Computed values

- tetragonal CsIF [I4/mmm, No. 139], (110) facet, film 6.2 angstroms in thickness: DFT-HSE06 mean distance to the nearest neighbour 2.721 Å, distance between the film's outermost nuclei 3.456 Å, shortest distance between two atoms 2.637 Å
- hexagonal Ga2S3, Sb replacing Ga (Sb_Ga) (site 1 of 2), substituted fraction x = 1/12: DFT-HSE06 substitution energy 2.24 eV
- Co-Ni compound Co4Ni, thin film exposing the (110) face, ~8 Å thick ({210} of the parent cubic lattice), outermost Co replaced by Cu: DFT-PBEsol work function 4.40 eV
- orthorhombic zirconium niobium vanadium nitride (ZrNb2VN4) [Imm2, No. 44]: DFT-r2SCAN density of states within about 0.2 eV of the Fermi level 0.413 states/eV per atom
- cubic rubidium osmium fluoride (Rb2OsF6) [Fm-3m, No. 225]: SevenNet-l3i5 (machine-learned potential) formation energy -2.34 eV per atom
- tetragonal Fe-Pt-Ni compound Fe2PtNi [I4/mmm, No. 139], (100) facet, film 5.5 angstroms in thickness: DFT-HSE06 work function 4.45 eV
- MgCd2Hg2S5 [Imm2], (100) surface, 6.2 Å film: DFT-HSE06 ionization potential 6.04 eV
- rhombohedral cesium lithium bismuth bromide (CsLi2BiBr6) [R-3, No. 148], Ni replacing Li (Ni_Li), substituted fraction x = 1/6: SOGGA net spin moment of the cell 1 μB, largest spin moment on one atom 0.932 μB